Simulation summary

Crystal & Case & Functional & Remark & Electron affinity χ [eV] \\
\hline
PtS$_{2}$ & nanosheet & GGA-PBEsol & - & 4.59 \\
CuCl$_{2}$ & nanosheet, ΔL/L$_{0}$ = +3% along the in-plane direction orthogonal to a shortest lattice vector, other dimensions clamped & r²SCAN & doubtful & 6.28 \\
SnSe$_{2}$ & nanosheet & r²SCAN & - & 5.31 \\
VOBr & nanosheet & r²SCAN & - & 5.30 \\
YTe$_{2}$I$_{2}$ & nanosheet & HSE & - & 4.41 \\
Pt3TeS2Se3 & sheet & GGA-PBEsol & - & 4.31 \\
MgGeSe$_{2}$ & nanosheet & LDA & doubtful & 5.81 \\
In2SbI & sheet & r²SCAN & doubtful & 2.63 \\